Calculated properties

[rev-vdW-DF2] CHCHO* dissociation into HCO* and CH* on Mo(111): TS bond distance of the cleaving C–C bond = 2.07 Å, imaginary frequency of the transition state (magnitude, rigid slab) = 220 cm^-1, q_Bader(ads) at the TS = -1.74 e, zero-point energy correction to the forward activation energy = -0.12 eV
[rev-vdW-DF2] breakdown of CCC already adsorbed on ruthenium (101̄5) into C2* and adsorbed C: TS bond distance of the cleaving C–C bond = 1.91 Å, imaginary frequency of the transition state (magnitude, rigid slab) = 514 cm^-1, q_Bader(ads) at the TS = -1.36 e, zero-point energy correction to the forward activation energy = -0.07 eV